DFT results

Formula & Symmetry & System & Theory & Calculated band gap [eV] \\
\hline
WMoIrAg (0 0 1) surface & No. 51 & 9.8 Å thick film & HSEsol & 0.00 \\